{"compound": "a-Si3N4 slab terminated by NH2 (4.3 nm⁻²) and NH (4.3 nm⁻²)", "system": "reaction N-H* + MoCl5 → N-MoCl4* + HCl at a full inhibitor layer of 2,2,6,6-tetramethyl-3,5-heptanedione (enol) (bound by Hthd + NH2* → C11H19O2* + NH3; 1.7 per nm²), 1.16 nm² supercell, gas pressure 10 Pa", "method": "transition-state theory on rev-vdW-DF2//r2SCAN+rVV10", "remark": "not checked against measurements; a higher saddle may lie on the way; from a constrained structure, not a true saddle; its edge-sharing tetrahedra may be unusually reactive; one patch of a glass that a learned potential made; the by-product is still bonded; the slab has a lower form; with estimated vibrations", "lg(k_rev/s⁻¹), T = 400 °C": 11.2}
{"compound": "N occupying the oxygen site in amorphous 2:1:3 In-Ga-Zn oxide", "system": "O site, original bond lengths 1.78 Å (Ga), 1.88 Å (Zn), 1.97 Å (Zn)", "method": "DFT-r2SCAN", "remark": "a learned potential made the glass; not checked against measurements, and a related check on crystals missed; a single hole may be bound too weakly; one site in one model", "effective correlation energy U [eV]": 0.51}
{"compound": "substitutional aluminum on an ruthenium site in a-Ru80P20", "system": "unweighted average over sites", "method": "DFT-r2SCAN", "remark": "not checked against measurements; a learned potential made the glass", "substitutional energy with respect to bulk aluminum and bulk ruthenium [eV]": -1.30}
{"compound": "SiFI3/t-WSi2(112) (Si-terminated)", "method": "optB88-vdW//rev-vdW-DF2", "remark": "the same calculation in rev-vdW-DF2 missed its lab check", "surface binding energy of the adsorbate, Eb (negative if bound) [eV]": -0.87, "E_f (vs. HF(g), SiH4(g), HI(g), H2(g)) [eV]": -4.14}
{"compound": "low-density amorphous InGaZnO4 (4.75 g/cm³)", "system": "Zn atom (bonded to 4 O and 1 H; to 5 O without the defect; 2.03 Å from the defect) at an O vacancy holding one H (charge +1; as H on metal; the missing O was bonded to 2 In, 1 Ga and 1 Zn; nearest metals Zn at 2.1 Å, Ga at 2.2 Å, In at 2.6 Å, In at 2.7 Å and Ga at 3.3 Å)", "method": "LAK on r2SCAN geometries", "remark": "such values missed their lab check; a learned potential made the glass", "⁶⁷Zn quadrupolar coupling constant C_Q [MHz]": -15.4}
{"compound": "reaction [Zn(CH2N5)(H2O)5]⁺ + CH2N5⁻ ⇌ [Zn(CH2N5)2(H2O)4] + H2O in water", "system": "ligand, in any protonation state: 5-aminotetrazolate", "method": "PBE0-D3(BJ)/SMD//B3LYP-D4 with 12 explicit outer waters", "remark": "the same calculation in ωB97M-V/SMD missed its lab check; the method's mean absolute error on like measurements is 2.2 log units", "common logarithm of the equilibrium binding constant at 25 °C": 2.6}
{"compound": "two-atom system of uncharged Ne and Se in free space", "system": "lowest state found, E_int/Vnn, with Vnn the nuclear repulsion energy", "method": "scalar-relativistic r2SCAN", "remark": "not checked against measurements", "ratio of the interatomic potential to the unscreened nuclear Coulomb repulsion at 1 Å": 0.0106, "ratio of the interatomic potential to the unscreened nuclear Coulomb repulsion at 1.1 Å": 0.00720, "ratio of the interatomic potential to the unscreened nuclear Coulomb repulsion at 1.2 Å": 0.00498, "ratio of the interatomic potential to the unscreened nuclear Coulomb repulsion at 1.3 Å": 0.00352, "ratio of the interatomic potential to the unscreened nuclear Coulomb repulsion at 1.4 Å": 0.00254, "ratio of the interatomic potential to the unscreened nuclear Coulomb repulsion at 1.5 Å": 0.00189}
{"compound": "gas-phase reaction IrI3 + SiH4 → IrHI2 + SiH3I", "method": "r2SCAN-D4//PBE0-D3(BJ)", "remark": "not checked against measurements; a ground state's spin is unsure", "reaction enthalpy at 298 K [kJ mol⁻¹]": -32.4}
{"compound": "solid Mg(thd)2(tmeda)", "system": "molecular crystal, P21/c, Z = 4 (primitive cell), ordered model of the disordered structure", "method": "rev-vdW-DF2", "remark": "this method missed its lab check on differences between like compounds; this functional's sublimation energies depend on the pseudopotentials", "magnitude of the static lattice energy (vibrations neglected) [kJ mol⁻¹]": 138.5, "enthalpy of sublimation at 298 K, estimated as the static sublimation energy minus 2RT [kJ mol⁻¹]": 133.5, "negative of the intermolecular lattice energy [kJ mol⁻¹]": 143.9, "ΔE_relax (isolated molecule, crystal geometry → optimized geometry) [kJ mol⁻¹]": -5.4}
{"compound": "an isolated pair of neutral La and Lu atoms", "system": "lowest electronic state found, relative to the separate atoms", "method": "scalar-relativistic PBE0", "remark": "not checked against measurements", "interaction potential at an internuclear distance of 1.5 Å [eV]": 35.40, "interaction potential at an internuclear distance of 1.6 Å [eV]": 23.36, "interaction potential at an internuclear distance of 1.8 Å [eV]": 9.858, "interaction potential at an internuclear distance of 2 Å [eV]": 3.260, "interaction potential at an internuclear distance of 2.2 Å [eV]": 0.266, "interaction potential at an internuclear distance of 2.4 Å [eV]": -0.953}
{"compound": "cassiterite (SnO2)", "system": "N_O–N_O, ground-state structure at each charge state q", "method": "DFT-r2SCAN", "remark": "not checked against measurements", "Ω_rel for q = -1 with EF at the valence-band maximum [Å^3]": 5.8, "trace of the relaxation volume tensor for q = -1, EF at the CBM [Å^3]": -2.8}
{"compound": "Se substitutional at the Zr site of freestanding single-layer 1T-ZrSe2", "method": "r2SCAN+rVV10+SOC", "remark": "one charge is never the lowest in HSE06 (negative U); such values missed their lab check", "(1−/0) CTL above the VBM [eV]": 1.06, "(1−/0) CTL below the CBM [eV]": -0.37, "ε(0/-1) − E_vac [eV]": -4.78, "(2−/1−) CTL above the VBM [eV]": 0.80, "(2−/1−) CTL below the CBM [eV]": -0.11, "ε(-1/-2) − E_vac [eV]": -5.03}
{"compound": "free-standing (01-11) film of 3 cation layers cut from hexagonal (P-3m1) La2O3", "system": "pristine surface, indexed using lattice parameters 3.9, 3.9 and 6.1 Å", "method": "r2SCAN+rVV10", "remark": "the same calculation in HSE06 missed its lab check; the k-mesh can miss a band edge", "ionization energy from the bulk VBM averaged over both surfaces [eV]": 5.01}
{"compound": "a-SiO2 with a surface OH coverage of 4.1 per nm²", "system": "reaction C3H9OSi* + H* → C3H10OSi at a full inhibitor layer of (diethylamino)trimethylsilane (bound by SiMe3(NEt2) + H* → SiC3H9* + C4H11N; 2.8 per nm²), slab cell with a surface area of 1.45 nm²", "method": "transition-state theory on optB88-vdW//r2SCAN+rVV10", "remark": "r2SCAN+rVV10 missed its lab check on layers' densities and losses; a lower path may exist; an unconfirmed saddle; one patch of a glass that a learned potential made; the slab has a lower form; with estimated vibrations", "forward Arrhenius activation energy at 250 °C [eV]": 1.51, "log10 of the forward rate constant in s⁻¹ at 250 °C": -1.1, "lg(k_rev/s⁻¹), T = 250 °C": 10.5}
{"compound": "NiF2(110)", "system": "reaction Ni* + 2 F* + Hacac(g) → Ni vacancy + NiF(acac)(g) + HF(g) at a top Ni atom (originally bonded to 5 F), A = 1.20 nm² per surface cell", "method": "r2SCAN+rVV10", "remark": "this method missed its lab check on which materials etch", "overall reaction energy, normalized per atom removed [eV]": 4.80}
{"compound": "the reaction CH3CH2C(O)CCCHCHCH* → CH3CH2C(O)CCCHCHC* + H* on Mo(321)", "method": "optB88-vdW//rev-vdW-DF2", "remark": "the same calculation in rev-vdW-DF2 missed its lab check", "transition-state energy relative to the adsorbed reactant [eV]": 0.63}
{"compound": "gas-phase reaction ReCp(CO)2(NMe3) → ReCp(CO)(NMe3) + CO", "method": "a collision-limit estimate on ωB97M-V//PBE0-D3(BJ)", "remark": "not checked against measurements", "log₁₀ of the upper-bound high-pressure-limit rate coefficient in s⁻¹ at 200 °C": -10.0, "log₁₀ of the upper-bound high-pressure-limit rate coefficient in s⁻¹ at 300 °C": -5.0, "log₁₀ of the upper-bound high-pressure-limit rate coefficient in s⁻¹ at 400 °C": -1.5}
{"compound": "SiF3N(CH3)2 on the Mo/Si-terminated (110) surface of tetragonal MoSi2", "method": "optB88-vdW//rev-vdW-DF2", "remark": "the same calculation in rev-vdW-DF2 missed its lab check", "surface binding energy of the adsorbate, Eb (negative if bound) [eV]": -0.82, "formation energy with respect to gaseous CH4, NH3, SiH4, HF and H2 [eV]": -3.60}
{"compound": "SiO2/Si(001) interface", "system": "Si dangling bond (backed by three Si, a model of the Pb1 centre) near the interface, 0.6 Å into the Si from interface 2, total charge 0, reaction: Si-H + HF → Si-F + H2", "method": "RPBE", "remark": "one path at one site in one model; not checked against measurements", "Ea (forward) [eV]": 1.39}
{"compound": "amorphous mixed oxide of indium, gallium and zinc in the atomic proportions 3:1:1", "system": "O atom (bonded to 1 In and 2 Zn; to 2 In and 2 Zn without the defect; 2.84 Å from the defect) at an O vacancy holding one H (charge +1; as H on metal; the missing O was bonded to 1 In and 3 Zn; nearest metals Zn at 2.0 Å, Zn at 2.1 Å, Zn at 2.4 Å, In at 2.5 Å and In at 3.0 Å)", "method": "DFT-r2SCAN", "remark": "such values missed their lab check; a learned potential made the glass; the sign means little, as η is near 1", "electric quadrupole coupling constant C_Q of the O-17 nucleus [MHz]": -2.80, "electric-field-gradient (EFG) asymmetry η": 0.94}
{"compound": "WF6 adsorbed on bare AlN(10-10)", "system": "coverage 1.08 per nm², reacted: split into WF4 (on Al and N) and 2 × F (on Al), 2 W-F bonds opened", "method": "ωB97M-V//r2SCAN+rVV10", "remark": "not checked against measurements; other products may be lower", "reactive adsorption energy E_ads vs. gas-phase adsorbate (more negative = stronger binding) [eV]": -6.88}
{"compound": "layered hexagonal (held flat) AlN with B on 16.7% of the cation sites", "system": "clamped to the wurtzite phase's (0001) plane at 0% biaxial strain, one quasi-random Al40B8N48 cell", "method": "DFT-PBEsol", "remark": "not checked against measurements", "a [Å]": 3.025, "unit-cell edge c [Å]": 4.759}
{"compound": "gas-phase dissociation SiH(OMe) → Si(OMe) + H", "method": "CCSD(T)//ωB97X-D3(BJ)", "remark": "not checked against measurements", "BDE at 0 K [eV]": 3.18}
{"compound": "CHF2CF2⁻ formation through loss of neutral CHF2 in DEA to gaseous CHF2CF2CHF2", "system": "parent molecule: 1,1,2,2,3,3-hexafluoropropane", "method": "ωB97M-V//ωB97X-D3(BJ)", "remark": "not checked against measurements", "thermochemical threshold at 0 K [eV]": 2.32}